Calculated properties

[r2SCAN+U] cubic perovskite BaFeO3, V_O⁰ center, O-rich: E_f = 0.23 eV
[DFT (LDA)] orthorhombic Zr6Al4N3 [No. 63], V_Al⁰ center, Al-rich: E_f = 0.00 eV
[r2SCAN+rVV10] orthorhombic NbPdTe5 [No. 51], V_Nb⁰ center, Nb-rich: E_f = 4.18 eV
[DFT-r2SCAN] cubic RbBa3Zr4O12 [No. 229], V_O⁰ center, O-rich: E_f = 0.22 eV
[DFT-r2SCAN] orthorhombic K2CdO2 [No. 60], V_Cd⁰ center, Cd-rich: E_f = 4.17 eV
[DFT-r2SCAN] orthorhombic Sr3SnSeS3 [No. 31], V_Se⁰ center, Se-rich: E_f = 2.17 eV
[DFT-r2SCAN] cubic Ba3Ta4O12 [No. 229], V_O⁰ center, O-rich: E_f = 7.13 eV
[DFT-r2SCAN] wurtzite-stannite CZGS [No. 31], V_Zn⁰ center, Zn-rich: E_f = 2.03 eV